With r²SCAN+rVV10, we obtain for a neutral Tl vacancy (5-fold site) in Tl4ZrTe4 (C2/m) (27-atom cell, from the pure elements) a ΔE_f of 1.21 eV.
Calculations on a neutral oxygen vacancy defect (VO) in InCu3O2 (Pccm) (24-atom cell, chemical potentials of the pure elements) with r2SCAN (remark: doubtful: two programs disagree under PBEsol) yield a ΔE_f of 2.62 eV.